DFT results

Compound, Space group, System, Functional, Remark, Result
W3NbSe2Te6, Pm, -, PBE+D3(BJ), -, density of states within about 0.4 eV of the Fermi level 0.316 states/eV per atom
WIrO4, Pmmm, "+1% uniaxial strain along [100], other dimensions held", vdW-DF-cx, -, density of states within about 0.4 eV of the Fermi level 0.483 states/eV per atom
NbMoGa10, R-3, on the lattice of NbMoAl10, PBEsol, -, density of states within about 0.4 eV of the Fermi level 0.245 states/eV per atom
B2NAs, Pm, strained +1.5% in shear between [001] and [010], GFN1-xTB (tight binding), -, density of states within about 0.4 eV of the Fermi level 0.181 states/eV per atom; energy relative to the unstrained cell 0.882 meV/atom; shear stress 1.896 GPa
VW3S8, P-6m2, -, PBEsol, -, density of states within about 0.4 eV of the Fermi level 0.191 states/eV per atom; spin polarisation near the Fermi level -9.87 %; largest spin moment on one atom 0.374 μB
TiNb2HfO8, Cmm2, under biaxial strain of +4.5% in the (010) plane, LAK, "doubtful: the average over energy may be far from the value at the Fermi level itself, and can even change the other way", density of states within about 0.4 eV of the Fermi level 0.287 states/eV per atom
Al2V3Ti3C4, P-3m1, -, PBEsol, -, density of states within about 0.4 eV of the Fermi level 0.391 states/eV per atom
W3TaS4Se4, P3m1, +0.8% biaxial strain in the (0001) plane, LDA, -, density of states within about 0.4 eV of the Fermi level 0.188 states/eV per atom
W2GeSiO8, Pmmm, strained +4.5% in shear between [001] and [100], rev-vdW-DF2, -, density of states within about 0.4 eV of the Fermi level 0.319 states/eV per atom; energy relative to the unstrained cell 8.613 meV/atom; shear stress 6.026 GPa
MoGe2C3, P63mc, -, PBEsol, -, density of states within about 0.4 eV of the Fermi level 0.268 states/eV per atom
CdTe5, Pmna, -, PBEsol, -, density of states within about 0.4 eV of the Fermi level 0.512 states/eV per atom
HfTi7Si8, Cm, "-2.4% uniaxial strain along [010], other dimensions held", PBE, -, density of states within about 0.4 eV of the Fermi level 0.395 states/eV per atom
W3TaC2, P6_3/mmc, -, PBE, -, density of states within about 0.4 eV of the Fermi level 0.666 states/eV per atom
AlMoTi2C2, P6_3mc, under 2.5 GPa pressure, PBE, -, density of states within about 0.4 eV of the Fermi level 0.352 states/eV per atom
ReW2NbS8, Pmm2, under biaxial strain of -1.6% in the (010) plane, LDA, -, density of states within about 0.4 eV of the Fermi level 0.367 states/eV per atom
Au5CoSn6, P-3m1, -, vdW-DF, -, density of states within about 0.4 eV of the Fermi level 0.538 states/eV per atom
MoTiN2, P-6m2, -, PBEsol, -, density of states within about 0.4 eV of the Fermi level 0.469 states/eV per atom; spin polarisation near the Fermi level 2.75 %; largest spin moment on one atom 0.455 μB
Co2VTiSi2, Pmn2_1, under biaxial strain of +1.5% in the (001) plane, PBE, -, "density of states within about 0.4 eV of the Fermi level 0.824 states/eV per atom; energy relative to the unstrained cell 5.799 meV/atom; mean in-plane stress, positive in tension 4.798 GPa"
PbCdPt, P-43m, -, PW91, -, density of states within about 0.4 eV of the Fermi level 0.460 states/eV per atom
FeNi4CuS8, F-43m, uniaxially strained by -1% along [111], PBEsol, -, "density of states within about 0.4 eV of the Fermi level 0.577 states/eV per atom; energy relative to the unstrained cell 0.556 meV/atom; uniaxial stress, positive in tension -1.177 GPa"
TiSc5N6, P-3m1, -, PBEsol, -, density of states within about 0.4 eV of the Fermi level 0.141 states/eV per atom
Ni3Ag2SbO8, R-3m, under 8 GPa pressure, LDA, -, density of states within about 0.4 eV of the Fermi level 0.444 states/eV per atom; spin polarisation near the Fermi level 65.65 %; largest spin moment on one atom 0.730 μB
Al8Rh2PtRu, C2/m, -, PBE, -, density of states within about 0.4 eV of the Fermi level 0.394 states/eV per atom
WTa3Si8, Immm, -, PBEsol, -, density of states within about 0.4 eV of the Fermi level 0.253 states/eV per atom
Ga3NPAs, Cm, under biaxial strain of +0.5% in the (001) plane, PBE, -, density of states within about 0.4 eV of the Fermi level 0.029 states/eV per atom
Al4VNbSc2Sb4, C222, under biaxial strain of +1.6% in the (010) plane, LAK, -, density of states within about 0.4 eV of the Fermi level 0.467 states/eV per atom
TiW2HfO8, Cmmm, -, PBEsol, -, density of states within about 0.4 eV of the Fermi level 0.409 states/eV per atom
In4AuNi7, P2/m, -, PBEsol, -, density of states within about 0.4 eV of the Fermi level 0.704 states/eV per atom
WMo2VSe8, P-6m2, "+1.5% biaxial strain in the (0001) plane, other dimensions held", rVV10, -, density of states within about 0.4 eV of the Fermi level 0.170 states/eV per atom; spin polarisation near the Fermi level -26.21 %; largest spin moment on one atom 0.842 μB
Pb3ZrNb2O9, P4/mmm, -1% biaxial strain in the (001) plane, PBEsol, -, "density of states within about 0.4 eV of the Fermi level 0.291 states/eV per atom; energy relative to the unstrained cell 3.653 meV/atom; mean in-plane stress, positive in tension -4.058 GPa"
Nb2TaV3C6, P-6, -, PBE, -, density of states within about 0.4 eV of the Fermi level 0.526 states/eV per atom
Cu2PI, P-6m2, under 6 GPa pressure, rev-vdW-DF2, -, density of states within about 0.4 eV of the Fermi level 0.352 states/eV per atom